[DFT-PBEsol] Mo3Ni2N (space group P4132), neutral Ni vacancy, 24-atom cell, from the pure elements: formation energy E_f = 2.7 eV
[DFT-PBEsol] PdRb2F2Cl2 (space group Cmmm), Pd_i^{0}, 28-atom supercell, elemental reference states: formation energy E_f = 1.6 eV
[DFT-PBEsol] HgNaCsTe2 (space group I-4m2), Na_Hg^{0}, 45-atom supercell, elemental reference states: formation energy E_f = -0.3 eV
[r²SCAN+rVV10] CuZrSc4 (space group P4/mmm), Cu_i^{0}, 24-atom supercell, elemental reference states: formation energy E_f = 0.6 eV
[MACE-MPA-0 (machine-learned potential)] LuAlO3 (space group Imma), neutral O vacancy (3-fold site), 40-atom cell, from the pure elements: formation energy E_f = 7.3 eV
[DFT (r2SCAN)] Ni2W3N (space group P4_132), V_W^{0}, 24-atom supercell, elemental reference states: formation energy E_f = 2.2 eV
[BEEF-vdW] Zn8AgMg3 (space group P3m1), V_Zn^{0} (site 2 of 4), 36-atom supercell, elemental reference states: formation energy E_f = 0.3 eV
[MACE-MPA-0+D3(BJ) (machine-learned potential)] AgRbCsSb (space group P2_1/m), V_Ag^{0}, 32-atom supercell, elemental reference states: formation energy E_f = 0.8 eV